DFT results

amorphous oxide with a metal composition of In:Ga:Zn = 2:1:2, O atom (bonded to 1 In and 2 Ga; 2.86 Å from the defect) at interstitial H (charge -1; as H on metal; nearest metals Ga at 1.6 Å, Ga at 2.1 Å, Zn at 2.9 Å, Ga at 3.2 Å and Ga at 3.2 Å) | LAK on r2SCAN geometries (remark: such values missed their lab check; a learned potential made the glass; usually not the lowest form at this charge; the sign means little, as η is near 1) | ¹⁷O quadrupolar coupling constant C_Q: -3.73 MHz
dried a-SiO2 slab with a free OH coverage of 1.4 nm⁻² and strained Si exposed at the surface, surface O atom (bonded to Si, and to Mg of the adsorbate; 0.8 Å below the adsorbate-free surface's top heavy atom) beside reacted MgCp2 (split into C5H5Mg (on O) and C5H5 (on Si)), surface coverage 0.69 nm⁻² | HSE06 ΔSCF on r2SCAN+rVV10 geometries (remark: its lab check passed, but had no case like this; one small patch, and a learned potential made the glass; the surface is metastable, as it has a lower form; other products may be lower) | O 1s core ionization energy (relative to the vacuum level of the surface with no adsorbate, calibrated using one experimental peak): 536.16 eV | ΔBE(O 1s) vs. the substrate peak: -2.00 eV
ZrO2 (Pca2₁) doped with Ti at 6.25% of the cation sublattice, (001) film, 0% epitaxial strain, one Zr30Ti2O64 SQS supercell | LDA (remark: not checked against measurements) | mean strain-clamped static permittivity, electronic plus ionic: 26.6 | film k value (static, out-of-plane, fixed strain): 27.6 | one third of the trace of the optical dielectric tensor: 5.64 | κ along the long axis a (static, fixed strain): 22.7 | static relative permittivity ε_r along the b axis at constant strain: 29.3 | static relative permittivity ε_r along the polar c-axis at constant strain: 27.6
amorphous Si2N2O, reaction Si-O + HF → Si-F + H-O of one molecule with one Si-O bond, at one 1.64 Å bond picked as typical, with the attacked Si bonded to 1 O and 3 N, and the leaving O to 2 Si at an angle of 114° to the bond | r2SCAN+rVV10 (remark: this method missed its lab check on reaction energies; a learned potential made the glass; the attacked bond doesn't fully break) | Gibbs energy of reaction Δ_rG (25 °C, all partial pressures 1 bar): 1.69 eV | Gibbs energy of reaction Δ_rG (400 °C, all partial pressures 1 bar): 2.29 eV | Gibbs energy of reaction Δ_rG (900 °C, all partial pressures 1 bar): 3.06 eV
In2O3 (Ia-3) with Nb on 6.25% of the In sites (1.9×10²¹ cm⁻³), periodic array of neutral dopants, site beside 6 O, at the undoped r2SCAN lattice, site symmetry 2, no spin-orbit coupling | HSE06 on r2SCAN geometries (remark: not checked against measurements; another form is close in energy, and other methods may prefer it) | magnetic moment per impurity atom: 0.56 μ_B | local magnetization on Nb: 0.72 μ_B | magnetic moment on the nearest neighbors of Nb: -0.05 μ_B
amorphous InGaZnO4 generated with a cooling rate of 270 K/ps, O atom (neighbours Ga at 1.86 Å (which has 5 O), Zn at 1.94 Å (4 O), In at 2.13 Å (5 O); 2.62 Å from the defect) at an O vacancy (charge 0; the missing O was bonded to 2 Ga and 1 Zn; nearest metals Zn at 1.6 Å, Ga at 1.8 Å, Ga at 1.8 Å, Zn at 3.2 Å and In at 3.4 Å) | r2SCAN (remark: not checked against measurements; a learned potential made the glass; with the core hole its sign may differ) | initial-state contribution to the O 1s binding energy shift from the average over O atoms in the defect-free film: 0.21 eV | initial-state O 1s core-level binding energy shift relative to the same atom in the defect-free structure: 0.47 eV
pair of neutral P and V atoms in vacuum, lowest-lying electronic state obtained | scalar-relativistic r2SCAN | energy separation of the two lowest-lying electronic configurations found at an internuclear distance of 1.6 Å: 0.45 eV | energy separation of the two lowest-lying electronic configurations found at an internuclear distance of 1.8 Å: 0.81 eV | energy separation of the two lowest-lying electronic configurations found at an internuclear distance of 2 Å: 0.68 eV
amorphous In-Zn-O with In:Zn = 5:1, In atom (with a share of the trapped electrons; neighbours O at 2.12, 2.15, 2.22 and 2.23 Å; nearest metal In at 3.11 Å; 2.85 Å from the defect) at interstitial H (charge -1; as a hydroxyl; nearest metals In at 2.6 Å, In at 2.7 Å, In at 2.8 Å, In at 2.9 Å and In at 2.9 Å) | r2SCAN ΔSCF (remark: not checked against measurements; a learned potential made the glass; it may ionize in a larger cell; metals trap two of the electrons, and in HSE06 such forms are almost never as stable as charge +1; includes a lasting rearrangement of the glass; without the cell's charged background, about 0.2 eV higher per unit of positive charge) | In 3d XPS binding energy shift vs. the mean over In atoms in the defect-free film: -0.61 eV
monoclinic B4C [#8], hydrogen interstitial | HSE06 | minimum H–B interatomic distance in charge state +1: 1.24 Å | minimum H–B interatomic distance in charge state -1: 1.15 Å
clean (111) surface of platinum, one impact of a neutral 6.8 eV Xe atom, configuration of maximum force on the projectile, approach at 45° from perpendicular, extrapolated incoming path passing two first-layer Pt atoms at 0.94 and 1.90 Å, target temperature 0 K | r2SCAN molecular dynamics (remark: one trajectory, not a mean) | net force on the projectile: 6.4 eV/Å | d(projectile–nearest Pt): 2.31 Å | projectile depth below the topmost host atom (negative if above): -2.06 Å | projectile kinetic energy E_k: 4.84 eV
amorphous oxide with a metal composition of In:Ga:Zn = 2:3:1, Zn atom (neighbours O at 1.85, 1.96 and 2.06 Å; nearest metal Zn at 2.57 Å; 1.89 Å from the defect) with the most spin in its sphere at an O vacancy (charge +1; the missing O was bonded to 1 In, 1 Ga and 2 Zn; nearest metals Zn at 1.9 Å, Zn at 1.9 Å, Ga at 2.0 Å, In at 2.4 Å and In at 3.3 Å) | HSE06 on r2SCAN geometries (remark: a learned potential made the glass; the structure isn't a minimum in HSE06; this form is never the stable one in HSE06) | integrated s spin density within the atom's PAW sphere: 0.063 electrons | atomic p spin population (PAW sphere): 0.066 electrons | local d spin magnetization in the PAW sphere: 0.007 electrons
gaseous GaH2(AsH3)⁺, singlet, cation of: (arsine)dihydridogallium | ωB97X-D3(BJ) | Ga–H distance (center to ligand): 1.534 Å | distance between Ga and As: 2.530 Å | narrowest As–Ga–H angle: 108 ° | largest As–Ga–H bond angle: 109 ° | H–Ga–H interatomic angle: 143 °
SiCl2I + F channel of gas-phase SiFCl2I dissociation | ωB97M-V//ωB97X-D3(BJ) (remark: not checked against measurements) | BDE at 0 K: 6.48 eV
the gas-phase dissociation TiF(OH)3 → TiF(OH)2 + OH | CCSD(T)//ωB97X-D3(BJ) (remark: not checked against measurements) | BDE at 0 K: 4.59 eV
the coincidence interface of RuAl(110) with N-terminated TiN(111), matched at 13:21 surface cells, rotated by 11.3°, TiN strained by 1.7% and -1.2% | PBEsol (remark: the same calculation in r2SCAN missed its lab check; an idealized interface) | work of adhesion, W_ad: 3.21 J/m²
transition state of the gas-phase reaction HCl + Si(OH)3(Si(OH)3) → SiH(OH)3 + SiCl(OH)3, singlet path; second reactant: a molecular model of an oxygen vacancy, which is an Si-Si bond; surface modeled: silica | ωB97X-D3(BJ) | r(H–Cl) for the bond being broken: 1.62 Å | Mayer bond order of the breaking H–Cl bond: 0.38 | scissile Si–Si bond length: 2.50 Å | Si-Si Mayer bond order (breaking bond): 0.54 | bond-forming H···Si distance: 1.84 Å | Mayer bond order of the forming H-Si bond: 0.29
reaction Al(CH3CH(CH2)CH3)2(CH2CHCH2)* → Al(CH3CH(CH2)CH3)2* + CH2CHCH2* on Al/Rh-terminated RhAl(110) | rev-vdW-DF2 (remark: this method missed its lab check; a bond is so stretched that an adsorbate may be little more than its pieces; the barrier may be far too high, as the path may not begin at the reactant's lowest pose; the path may not begin at the reactant's pose; no saddle was found on the path) | top of the proposed energy profile, referenced to the adsorbed reactant: 0.41 eV
beta-Si3N4 [#176], hydrogen interstitial complexed with the hydrogen interstitial, defect charge 0, point group C3h | r2SCAN | H-H bond distance at the defect site: 0.734 Å | total spin magnetic moment: 0 μ_B
cubic RuAl [#221], Ta on Ru's site at the antiphase boundary on (112), R = 1/2[11-1], after in-plane sliding away from the ideal structure | r2SCAN (remark: not checked against measurements) | E_seg at the site nearest the fault plane, negative for binding: -0.978 eV
bare (111) surface of Cu2O, ordered monolayer of the sulfonic acid C12H26O3S (R-SO3H → RSO3* + H*, R = dodecyl, H* on a surface anion), surface density 4.84 molecules per nm², 3 in each cell | optB88-vdW on rev-vdW-DF2 geometries (remark: this kind of calculation missed its lab check; such changes were mostly too negative; a non-stoichiometric surface may be more stable; not every molecule is bonded to the surface; protons moved, so the layer isn't quite the equation's product; includes a rearrangement of the surface) | work function change upon coating (vacuum level shift, no band bending): -0.41 eV
RhO + O channel of gas-phase RhO2 dissociation | CCSD(T)//ωB97X-D3(BJ) (remark: not checked against measurements; some of this molecule's thresholds have a large triples correction) | BDE at 0 K: 4.69 eV
gas-phase reaction HfF(NMe2)3 → Hf(NMe2)3 + F | PBE0-D3(BJ) (remark: not checked against measurements) | enthalpy of bond dissociation at 298 K: 663.0 kJ/mol | entropy of reaction at 298 K and 1 bar: 136 J/(mol K)
gas-phase dissociative electron attachment e⁻ + (CF3)2C=CH2 → CF3CCH2⁻ + CF3, parent molecule: hexafluoroisobutene | r2SCAN-D4//ωB97X-D3(BJ) (remark: not checked against measurements) | minimum energy thermochemically required for the reaction at 0 K: 2.44 eV
an O vacancy in amorphous Ga-Zn oxide (Ga:Zn = 2:1), 168-atom sample no. 3 | HISS (remark: a learned potential made the glass; not checked against measurements) | CTL (+2/0) depth from the CBM, most stable site at each charge: 0.40 eV
amorphous oxide with a metal composition of In:Ga:Zn = 1:3:2, O atom (bonded to 1 In, 2 Ga and 1 Zn at 1.86 to 2.20 Å), pristine, quenched model 2 | r2SCAN (remark: such values missed their lab check; a learned potential made the glass) | ¹⁷O quadrupolar coupling constant C_Q: -3.23 MHz | η_Q: 0.87
Si vacancy on Ni/Si-terminated δ-Ni2Si(001), ideal bulk truncation, energetically most favorable termination | r2SCAN (remark: not checked against measurements; its lowest form is Si vacancy plus Ni vacancy plus Ni adatom; a lower path may exist; a lower form of the defect may exist; may not be converged with the cell's size; this ideal face wouldn't be stable in equilibrium) | Vineyard prefactor for hopping across [010]: 11 THz | unstable-mode frequency at the saddle point, across [010] (magnitude): 2.2 THz
amorphous Ga-Zn-O with Ga:Zn = 1:2, O atom (bonded to 2 Ga and 1 Zn; 3.27 Å from the defect) at an O vacancy (charge 0; the missing O was bonded to 1 Ga and 2 Zn; nearest metals Zn at 1.4 Å, Ga at 1.5 Å, Zn at 2.2 Å, Ga at 3.2 Å and Ga at 3.5 Å) | r2SCAN (remark: not checked against measurements; a learned potential made the glass; with the core hole its sign may differ) | initial-state contribution to the O 1s binding energy shift from the average over O atoms in the defect-free film: -0.23 eV | initial-state O 1s core-level binding energy shift relative to the same atom in the defect-free structure: -0.02 eV
hexagonal LuOs2 [#194], after r2SCAN structural relaxation | LAK + Boltzmann transport with a constant mean free path (remark: the same calculation in r2SCAN missed its lab check; so anisotropic that a polycrystal's value can lie far from the mean) | apparent Hall density at T = 295 K based on the magnitude of the average R_H: 3.74 ×10²² cm⁻³ | μ_H(295 K) per nm of mean free path: 1.54 cm2/V·s
amorphous oxide with a metal composition of In:Ga:Zn = 3:1:1, O atom (neighbours Ga at 1.89 Å (which has 5 O), In at 2.03 Å (4 O), In at 2.17 Å (5 O); 2.61 Å from the defect) at an O vacancy (charge +2; the missing O was bonded to 4 In; nearest metals In at 2.4 Å, Ga at 2.4 Å, In at 2.6 Å, In at 2.7 Å and In at 2.7 Å) | HSE06 on r2SCAN geometries (remark: such values missed their lab check; a learned potential made the glass; the structure isn't a minimum in HSE06) | ¹⁷O quadrupolar coupling constant C_Q: 6.63 MHz | η_Q: 0.36
graphite(0001), one impact of a neutral 14 eV Ar atom, incident at 45° from the normal, on a line that passes 1.90 Å from C at the top and 1.47 Å from C at the top, slab at 0 K, depths below the host's highest atom, negative above it | r2SCAN molecular dynamics (remark: one trajectory, not a mean) | ΔE_pot at 1.3 fs: -0.03 eV | ΔE_pot at 9.2 fs: 0.08 eV | ΔE_pot at 17.2 fs: 0.69 eV | ΔE_pot at 25.5 fs: 2.34 eV | ΔE_pot at 34.8 fs: 4.62 eV | ΔE_pot at 39.1 fs: 5.20 eV
Ga interstitial in a-AlN, charge state +2, averaged over the lowest-energy site in each cell | r2SCAN (remark: this method missed its lab check; a learned potential made the glass; charge or spin leaves the guest in some cells) | shortest Ga–X distance (X = any atom): 1.87 Å
otherwise H-covered Si(110), reaction GeH4(g) → GeH3* + H* (dissociative adsorption; GeH3 goes to the Si atom and H to the Ge atom) at two bonded surface atoms (bare Si and bare Ge), 1.25 nm² cell | r2SCAN+rVV10 (remark: this method missed its lab check on barriers; a lower path may exist; one fragment hasn't reached its own site; other bonds change too) | activation energy for the back reaction: 0.98 eV